Crystal & System & Functional & Remark & Energy of the defect at the boundary minus that of the same defect in bulk TiSi2 [eV] \\
\hline
diffusion of the Si vacancy along the (011) twin boundary in C54 TiSi2 & with a the shortest axis and c the longest & DFT-PBEsol & not checked against measurements & -0.41 \\
diffusion of the Si vacancy along the coincidence interface of C54 TiSi2(001) with bcc Ta(110) & matched at 6:15 surface cells, rotated by 10.7°, Ta strained by 1.6% and 0.2%, with a the shortest axis and c the longest & DFT-r2SCAN & this method missed its lab check; an idealized interface & -2.00 \\
diffusion of the Si self-interstitial along the coincidence interface of C54 TiSi2(001) with Si-terminated 3C-SiC(111) & matched at 3:7 surface cells, rotated by 10.7°, SiC strained by 1.6% and 1%, with a the shortest axis and c the longest & RPBE & the same calculation in r2SCAN missed its lab check; an idealized interface; may depend on the cell's width & -0.79 \\
diffusion of the Si self-interstitial along the coincidence interface of C54 TiSi2(001) with Ru(0001) & matched at 1:3 surface cells, rotated by 29.9°, Ru strained by 2% and 1.4%, with a the shortest axis and c the longest & RPBE & the same calculation in r2SCAN missed its lab check; an idealized interface & -0.37 \\